First-principles data

1. Mo diffusion along the Σ5 (001) twist grain boundary in fcc Rh: RPBE (remark: the same calculation in r2SCAN missed its lab check) segregation energy from the Rh lattice interior, most stable bulk site as reference (negative = stable segregation) -0.15 eV
2. Sn hopping along the Rh/TiN coincidence interface (Rh(111) ∥ TiN(111), Ti-terminated), matched at 16:13 surface cells, rotated by 13.9°, TiN strained by -0.4% and -0.4%: r²SCAN (remark: this method missed its lab check; an idealized interface; metastable, as the host can rebuild around the defect) segregation energy from the Rh lattice interior, most stable bulk site as reference (negative = stable segregation) -0.21 eV
3. Ru diffusion along the coincidence interface of Rh(111) with Al-terminated α-Al$_{2}$O$_{3}$(0001), matched at 3:1 surface cells, rotated by 30°, Al2O3 strained by -2.2% and -2.2%: PBEsol (remark: the same calculation in r2SCAN missed its lab check; an idealized interface; not relaxed in its magnetic state; the cell's two interfaces act on each other across the thin layer) segregation energy from the Rh lattice interior, most stable bulk site as reference (negative = stable segregation) -0.11 eV